Simulation summary

Formula & Space group & Case & Functional & Chemical isomer shift of Ru relative to ruthenium metal [mm/s] & Nuclear quadrupole coupling constant of ruthenium [mm/s] & Electric field gradient V_zz at Ru [×10²¹ V/m²] & EFG asymmetry (Ru) \\
\hline
cubic ruthenium ditelluride & - & 99Ru Mössbauer parameters & DFT (r2SCAN) & -0.61 & -0.49 & -6.27 & 0.00 \\
C7H5ClO2Ru & P21/c, monoclinic & 99Ru Mössbauer parameters & r2SCAN+rVV10 & -0.26 & 0.89 & 11.5 & 0.74 \\
TaCo2Ru & P4/mmm, tetragonal & 99Ru Mössbauer parameters & DFT (r2SCAN) & 0.03 & -0.08 & -0.99 & 0.00 \\
BaRuSnP & P4/nmm, tetragonal & 99Ru Mössbauer parameters & r2SCAN+rVV10 & -0.39 & 0.31 & 3.97 & 0.00 \\